- Ca2MnO3 (space group Immm), under uniaxial strain of +2.4% in the [010] direction: PBEsol+DMFT largest screened d-shell local moment in the paramagnetic phase 4.864 μ_B, largest instantaneous d-shell magnetic moment 4.877 μ_B
- CdCoF5 (space group Immm): PBEsol+DMFT largest screened d-shell local moment in the paramagnetic phase 3.804 μ_B, largest instantaneous d-shell magnetic moment 3.827 μ_B
- Mn5Si2 (space group C2/m): PBEsol+DMFT largest screened d-shell local moment in the paramagnetic phase 1.702 μ_B, largest instantaneous d-shell magnetic moment 2.523 μ_B, mass enhancement m*/m 3.207
- Au6Mn5 (space group Immm), at 8 GPa: PBEsol+DMFT largest screened d-shell local moment in the paramagnetic phase 3.712 μ_B, largest instantaneous d-shell magnetic moment 3.821 μ_B
- TiMnCoGa (space group F-43m), -1.6% isotropic strain within the (001) plane: PBEsol+DMFT largest screened d-shell local moment in the paramagnetic phase 1.175 μ_B, largest instantaneous d-shell magnetic moment 2.124 μ_B, mass enhancement m*/m 1.905
- YCrNi4 (space group F-43m): PBEsol+DMFT largest screened d-shell local moment in the paramagnetic phase 4.358 μ_B, largest instantaneous d-shell magnetic moment 4.440 μ_B
- W2RuPt (space group Pmmm): PBEsol+DMFT largest screened d-shell local moment in the paramagnetic phase 0.073 μ_B, largest instantaneous d-shell magnetic moment 1.516 μ_B, mass enhancement m*/m 1.035
- C4H14Br2CoN2O6 (space group P2_1/c), at the lattice parameters of C4H14Cl2CoN2O6: PBEsol+DMFT largest screened d-shell local moment in the paramagnetic phase 2.856 μ_B, largest instantaneous d-shell magnetic moment 2.881 μ_B
- CuFeBi (space group P4/nmm), under uniaxial strain of +1.6% in the [001] direction: PBEsol+DMFT largest screened d-shell local moment in the paramagnetic phase 2.042 μ_B, largest instantaneous d-shell magnetic moment 2.436 μ_B
- Co2Pt7 (space group P-31m): PBEsol+DMFT largest screened d-shell local moment in the paramagnetic phase 1.617 μ_B, largest instantaneous d-shell magnetic moment 1.903 μ_B
- AlNi5 (space group Cmmm): PBEsol+DMFT largest screened d-shell local moment in the paramagnetic phase 0.186 μ_B, largest instantaneous d-shell magnetic moment 1.018 μ_B, mass enhancement m*/m 1.809
- Y3Co7Pt2 (space group R-3m): PBEsol+DMFT largest screened d-shell local moment in the paramagnetic phase 0.642 μ_B, largest instantaneous d-shell magnetic moment 1.578 μ_B, mass enhancement m*/m 1.991